Formula; Space group; System; Theory; Remark; Result
the reaction C2H5* → C2H4* + H* on Rh(100); -; -; optB88-vdW//rev-vdW-DF2; not checked against measurements; reaction energy (each species adsorbed separately) -0.41 eV
aqueous cleavage of the B-N bond of B(OH)2-NHBH2 (a cluster model of boron nitride) by water; -; +3 explicit H2O, pure H2O, associative; ωB97M-V/SMD//B3LYP-D4; "this method missed its lab check; a lower path may exist"; "gas-phase electronic part of the Gibbs energy barrier at 25 °C 102.1 kJ/mol; continuum solvation part of the Gibbs energy barrier at 25 °C -37.7 kJ/mol; zero-point part of the Gibbs energy barrier at 25 °C -6.0 kJ/mol; thermal enthalpy part of the Gibbs energy barrier at 25 °C -1.5 kJ/mol"
zinc-blende boron arsenide; -; interstitial hydrogen (H_i), net magnetization 0 μB (q = +1), 1 μB (q = 0); r2SCAN + one-dimensional multiphonon theory with HSE06 coupling; "from an extrapolated curve; other routes probably dominate; such values missed their lab check badly, and real capture can be far faster"; direct multiphonon capture cross-section at 300 K (electron capture at charge +1) 3.3e-21 cm²
OH-terminated α-cristobalite SiO2(101) bearing 4.9 single Si–OH groups per square nanometer; -; adsorbed product of the step O-H* + Co(iPr-amd)2 → O-Co(iPr-amd)* + HiPr-amd (iPr-amd = N,N'-diisopropylacetamidinato), adsorbed at a surface density of 0.61 × 10¹⁴ per cm²; r2SCAN on r2SCAN+rVV10 geometries; the product may have lower forms; shift of the vacuum level by the adsorbate (relative to the adsorbate-free surface) -0.70 eV
a free-standing (111) film of 5 cation layers cut from non-polar orthorhombic (Pbcn) HfO2; -; indexed on a 4.9 × 5.7 × 5.2 Å cell, at -1.5% biaxial strain, bare; r2SCAN+rVV10; "not checked against measurements; it may have no barrier to the lower form; only metastable"; "mean cation Bader charge in cation layer 1 (counted from the face with the higher vacuum level) 2.61 e; mean cation Bader charge in cation layer 2 (counted from the face with the higher vacuum level) 2.66 e; mean cation Bader charge in cation layer 3 (counted from the face with the higher vacuum level) 2.66 e; mean cation Bader charge in cation layer 4 (counted from the face with the higher vacuum level) 2.66 e; mean cation Bader charge in cation layer 5 (counted from the face with the higher vacuum level) 2.63 e"
amorphous Si3N4 with NH2 and NH surface densities of 4.3 and 4.3 nm⁻²; -; "etch step (*N)SiF3 + H2O(g) → *NH + SiF3(OH)(g) (H2O breaking the last Si-N back bond; once the site has reacted with 2 HF), initial coordination shell of the reacting Si: 3 F at 1.58, 1.58 and 1.58 Å plus 1 N at 1.67 Å, scissile bond 1.67 Å, supercell area 1.16 nm²"; r2SCAN+rVV10; "not checked against measurements; its edge-sharing tetrahedra may be unusually reactive; one patch of a glass that a learned potential made; one site of one small amorphous model; the surface is metastable, as it has a lower form"; "reaction energy (from the separated reactants to the separated products) 0.21 eV; reaction energy (from the separated reactants to the adsorbed products, before desorption) -0.80 eV; desorption energy of the gaseous product 1.01 eV"
polar o-HfO2 co-doped on the cation sublattice with Sc (6.25%) and Mo (3.12%); -; stress-free, single Hf29Sc2MoO64 special quasirandom structure, collective polarization reversal through the nonpolar tetragonal intermediate; HSE06 on r2SCAN+rVV10 geometries; -; calculated band gap (at the transition state) 3.46 eV
a shorted capacitor of tetragonal (P4mm) PbZr0.5Ti0.5O3 (001) between Cu(001) electrodes; -; 16 cation planes thick, ending in (Zr,Ti)O2 below and PbO above, ordered alloy, fcc Cu strained to fit the film, single domain; PBEsol on r2SCAN+rVV10 geometries; "not checked against measurements; an interface reacted"; energy difference between the polarities (polarized up minus down) -0.84 J/m²
Si occupying a subsurface interstitial site under ferromagnetic Ni(100); -; Si in its lowest-energy position at 2.15–4.3 Å depth, 1.8 atoms nm⁻²; BEEF-vdW on rescaled rev-vdW-DF2 geometries; "the same calculation in rev-vdW-DF2 missed its lab check on pure metals; metastable, as a structure with a displaced host atom lies over 1 eV lower"; "absorption energy (Si taken from solid Si, negative if exothermic) 1.81 eV; energy relative to Si on the surface 2.86 eV"
Al single adatom on one-layer WSe2, 3% biaxial stretch; -; -; transition-state theory on rev-vdW-DF2 with r2SCAN+rVV10's prefactor; the same calculation in r2SCAN+rVV10 missed its lab check on barriers; "rate per path of hopping in the easiest direction (25 °C) 1.1e+08 s⁻¹; rate per path of hopping in the easiest direction (100 °C) 9.2e+08 s⁻¹; rate per path of hopping in the easiest direction (250 °C) 1.1e+10 s⁻¹; rate per path of hopping in the easiest direction (400 °C) 4.3e+10 s⁻¹"
iridium (Ir); Fm-3m, No. 225; Re randomly substituted for Ir, mean over directions with stationary atoms, 12.0 defects for every 100 sites of the host lattice; r2SCAN + Kubo-Greenwood on PBEsol geometries; spin-orbit coupling, which is left out, would probably raise it; "residual resistivity 15.9 μΩ cm; residual resistivity per defect concentration 1.3 μΩ cm per % of sites"
reaction Al(N(CH3)2)(MeCp)* → Al(N(CH3)2)* + (MeCp)* on Al-terminated D023-ZrAl3(110); -; -; RPBE//rev-vdW-DF2; this method puts whole depositions too far uphill; reaction energy (each species adsorbed separately) 0.30 eV
clean Mo(110); -; band of the symmetric Mo-F stretch of F bonded to three Mo (one mode per cell) at the reacting site before the step WF5* → WF4* + F* (earlier: WF6 dissociates at its bond to F), 1.1 nm² surface cell; GGA-PBEsol; -; mean length of the stretching bonds 2.173 Å
Sn-substituted GaSb (F-43m, 3.12% Sn occupancy on the Ga site, 5.5×10²⁰ cm⁻³); -; periodic doping, neutral charge state, lattice vectors held at pristine r2SCAN+rVV10 values, SOC off; LAK on r2SCAN geometries; not checked against measurements; dopant scattering potential for electrons (rms matrix element times cell volume, between states 0.89 Å⁻¹ apart and 0.14 eV from the band edge) 32 eV Å³
indium phosphide (InP); F-43m, No. 216; P-site N at the 90° In-core Shockley partial, Burgers vector 1/6⟨112⟩, line along ⟨110⟩, glide plane (111), core structure: glide set, with the double-period reconstruction, one defect per 16.7 Å of line; HSE06 on r2SCAN geometries; the same calculation in r2SCAN missed its lab check in Si; binding energy to the dislocation (positive if they attract, charge 0) 0.47 eV
Ti diffusion along the Σ7 (21-30)[0001] symmetric tilt grain boundary in hcp Ru; -; -; GGA-PBEsol; "the same calculation in r2SCAN missed its lab check; may depend on the cell's width"; "activation energy including any defect formation (along [0001]) 2.94 eV; activation energy in the easiest direction minus the bulk's -2.39 eV; activation energy in the easiest direction minus the bulk's, plus the segregation energy -3.42 eV"
Si at the Σ11 (113)[1-10] symmetric tilt grain boundary in bcc W; -; substituting for W, 1.0 solute atoms per nm²; r2SCAN + Landauer transport; "this method missed its lab check on pure metals' clean boundaries; may not be converged"; "specific resistance added to the clean boundary's 0.010 fΩ m²; specific resistance 1.35 fΩ m²; mean electron reflection probability 53.8 %; Landauer conductance per area 0.3973 ×10¹⁵ S/m²"
interstitial H near the interface of nitrided SiO2 on Si(110); -; 5.1 Å from interface 2 in a-SiO2, bonded to 1 O for q = +1 and to 1 Si for q = -1; HSE06 hybrid DFT; "one site in one model; one charge is only metastable; its depth differs with its charge; this method missed its lab check"; "transition level above valence band of amorphous SiO2 (0/-1) 3.40 eV; transition level below conduction band of amorphous SiO2 (0/-1) 4.07 eV"
Ta4N5; I4/m, No. 87; chromium-on-tantalum substitution (Cr_Ta), Δμ_i ≤ 0 and vacancy E_f ≥ 0 as the only bounds on the rich limits, no limits from other compounds; r2SCAN meta-GGA; not checked against measurements; "solution energy (Ta-rich, Cr from bulk Cr) 1.15 eV; solution energy (N-rich, Cr from bulk Cr) -0.81 eV"
12.8 N atoms nm⁻² on initially bare CoSi2(111) ending in a Si-Co-Si trilayer; -; 1.10 nm² supercell; r2SCAN+rVV10; a rebuilt layer, which a real surface needn't reach; "mean Bader charge before the modification (lifted surface Si bonded to 2 N of the added atoms) 0.57 e; mean Bader charge after the modification (lifted surface Si bonded to 2 N of the added atoms) 2.14 e; mean length of the intact back bonds to Co before the modification (lifted surface Si bonded to 2 N of the added atoms) 2.308 Å; mean length of the intact back bonds to Co after the modification (lifted surface Si bonded to 2 N of the added atoms) 2.106 Å"
NiAl(110) surface carrying 13.0 adsorbed sulfur atoms per nm², with no adsorbates beforehand; -; 0.92 nm² supercell; r2SCAN+rVV10; "a rebuilt layer, which a real surface needn't reach; r2SCAN+rVV10's magnetism here may be an artefact"; "mean Bader charge (added S bonded to 3 Al) -1.56 e; mean S-Al bond length (added S bonded to 3 Al) 2.307 Å"
isolated Hf adatom on clean β-Mo2N(001); -; -; r2SCAN+rVV10; "this method missed its lab check on barriers; the slab's magnetism may be an artefact"; hopping diffusion barrier in the easiest direction 0.899 eV
bilayer of GaSe-type Ga2SSe (S-Ga-Ga-Se from the bottom) on PtSe2 sliding from AbC AccA to AbC BaaB stacking; -; atomic planes listed from the bottom, A/B/C for anions, layers strained to share one in-plane unit cell; optB86b-vdW; not checked against measurements; "lattice constant 3.696 Å; change in the electrostatic potential step (vacuum above minus below) -92.2 mV; switchable 2D polarization (half the magnitude of the change in the vertical dipole per area) 0.408 pC/m"
H at an interstitial site in amorphous In-Sn oxide (In:Sn = 9:1 at. ratio); -; Δμ = 0 relative to ½H2, E_F = CBM, sample 3 with 153 atoms; HSE06 (relaxed in HSE06); "a learned potential made the glass; not checked against measurements"; "formation energy at the most stable site (charge +1) -1.45 eV; formation energy at the most stable site (charge -1, counting only the hydride at -1) 1.19 eV"